First-principles data

Crystal & Symmetry & System & Functional & Remark & Result \\
\hline
α-cristobalite SiO2(101) with 4.9 single silanols per nm² & - & B atom (in BBr2; bonded to 2 Br, and to O of the surface) of the adsorbed product of the step O-H* + BBr3 → O-BBr2* + HBr, coverage 0.61 per nm² & HSE06 ΔSCF on r2SCAN+rVV10 geometries & not checked against measurements; the product may have lower forms & core-level B 1s binding-energy shift (relative to B bonded to 3 Br in gaseous BBr3) -0.47 eV \\
bare CoSi2(111), ending in a Si-Co-Si trilayer & - & B atom (bonded to 3 H, and to Si and Co of the surface) of intact adsorbed BH3, coverage 0.91 per nm² & PBEsol ΔSCF on r2SCAN+rVV10 geometries & not checked against measurements & core-level B 1s binding-energy shift (relative to B bonded to 3 H in gaseous BH3, after adding the adsorbate-free surface's work function) -5.45 eV \\
zinc blende AsGa & F-43m & arsenic–boron defect pair (AsGa–BGa), charge +2, atom: B with 4 As at 2.15 to 2.20 Å, part of the defect & r2SCAN ΔSCF & such values missed their lab check, which had only other elements; one k-point can split like atoms by about 0.3 eV & core-level B 1s binding-energy shift (relative to B on Ga's site at charge 0) 0.51 eV; initial-state part of the B 1s shift (relative to B on Ga's site at charge 0) 0.52 eV; final-state (screening) part of the B 1s shift (relative to B on Ga's site at charge 0) -0.01 eV \\
Si(111) slab with every first-layer Si singly terminated by H & - & B atom (bonded to 4 H, and to Si of the surface) of intact adsorbed BH3, areal coverage of 0.87 per square nanometer & r2SCAN ΔSCF on r2SCAN+rVV10 geometries & not checked against measurements & core-level B 1s binding-energy shift (relative to B bonded to 3 H in gaseous BH3) -4.90 eV; initial-state part of the B 1s shift (relative to B bonded to 3 H in gaseous BH3) -1.28 eV; final-state (screening) part of the B 1s shift (relative to B bonded to 3 H in gaseous BH3) -3.62 eV \\
4H-SiC & P63mc & B on C's site next to vanadium (V, which isn't a vacancy) on Si's site, 4H polytype, charge 0, on the C site with 4 Si at 1.89 Å and the Si site with 4 C at 1.88 to 1.89 Å, atom: B with 1 V at 1.94 Å and 3 Si at 1.95 Å, part of the defect & r2SCAN ΔSCF & such values missed their lab check, which had only other elements & core-level B 1s binding-energy shift (relative to B on Si's site at charge -1) -2.95 eV; initial-state part of the B 1s shift (relative to B on Si's site at charge -1) -2.48 eV; final-state (screening) part of the B 1s shift (relative to B on Si's site at charge -1) -0.47 eV \\
amorphous HfO2 with 6.7 OH per nm² & - & B atom (bonded to 3 H, and to O of the surface) of intact adsorbed BH3, coverage 0.84 per nm² & r2SCAN ΔSCF on r2SCAN+rVV10 geometries & not checked against measurements; one small patch, and a learned potential made the glass & core-level B 1s binding-energy shift (relative to B bonded to 3 H in gaseous BH3) -3.83 eV; initial-state part of the B 1s shift (relative to B bonded to 3 H in gaseous BH3) -0.73 eV; final-state (screening) part of the B 1s shift (relative to B bonded to 3 H in gaseous BH3) -3.10 eV \\
c-BN & - & vacancy–hydrogen defect pair (V_N–H_i), charge +2, atom: B with 3 N at 1.48 Å, 1.8 Å from the defect & r2SCAN ΔSCF & such values missed their lab check, which had only other elements; the H fills the vacancy & core-level B 1s binding-energy shift (relative to the perfect crystal) 1.85 eV; initial-state part of the B 1s shift (relative to the perfect crystal) 2.07 eV; final-state (screening) part of the B 1s shift (relative to the perfect crystal) -0.22 eV \\
adsorbate-free Co(0001) & - & B atom (in BCl2; bonded to 2 Cl, and to 3 Co of the surface) of the adsorbed product of the step BCl3 → BCl2* + Cl*, areal coverage of 1.19 per square nanometer & r2SCAN ΔSCF on r2SCAN+rVV10 geometries & not checked against measurements; the product may have lower forms & core-level B 1s binding-energy shift (relative to B bonded to 3 Cl in gaseous BCl3, after adding the adsorbate-free surface's work function) -4.74 eV; initial-state part of the B 1s shift (relative to B bonded to 3 Cl in gaseous BCl3, after adding the adsorbate-free surface's work function) -1.07 eV; final-state (screening) part of the B 1s shift (relative to B bonded to 3 Cl in gaseous BCl3, after adding the adsorbate-free surface's work function) -3.67 eV \\
Ir(111)-(2×2) with 0.25 ML of O in fcc sites & - & B atom (bonded to 3 C, and to O of the surface) of intact adsorbed BMe3, areal coverage of 0.98 per square nanometer & r2SCAN ΔSCF on r2SCAN+rVV10 geometries & not checked against measurements & core-level B 1s binding-energy shift (relative to B bonded to 3 C in gaseous BMe3, after adding the adsorbate-free surface's work function) -2.69 eV; initial-state part of the B 1s shift (relative to B bonded to 3 C in gaseous BMe3, after adding the adsorbate-free surface's work function) 0.00 eV; final-state (screening) part of the B 1s shift (relative to B bonded to 3 C in gaseous BMe3, after adding the adsorbate-free surface's work function) -2.69 eV \\
B1 MgO & - & boron–titanium defect pair (BMg–TiMg), charge +3, atom: B with 3 O at 1.40 to 1.41 Å and 3 Mg at 2.44 Å, part of the defect & HSE06 ΔSCF on r2SCAN geometries & such values missed their lab check, which had only other elements & core-level B 1s binding-energy shift (relative to B on Mg's site at charge +1) 0.56 eV \\
bare diamond(100) with an (2×1) reconstruction of symmetric dimers & - & B atom (in BCl2; bonded to 2 Cl, and to C of the surface) of reacted BCl3 (split into BCl2 (on C) and Cl (on C)), areal coverage of 0.99 per square nanometer & HSE06 ΔSCF on r2SCAN+rVV10 geometries & not checked against measurements; other products may be lower; less sure, as electrons probably drifted into a level that the hole pulls down & core-level B 1s binding-energy shift (relative to B bonded to 3 Cl in gaseous BCl3) -2.45 eV \\